Calculated properties

| Formula | Case | Theory | Remark | IR band intensity per simulation cell (electric field along the surface normal) [km/mol] |
|---|---|---|---|---|
| hydroxylated α-Al2O3(0001), with 15.3 bridging OH per nm² | band of the symmetric C-H stretch of CH2 bonded to two C (one mode per cell) at the reacting site after the step O-H* + Si(nPr)Cl3 → O-Si(nPr)Cl2* + HCl, 1.4 nm² cell | rev-vdW-DF2 | not checked against measurements; the product may have lower forms | 1.3 |